Calculated properties

HSE06 run on AlInSc2O6 (space group R3) finished: calculated Eg = 5.60 eV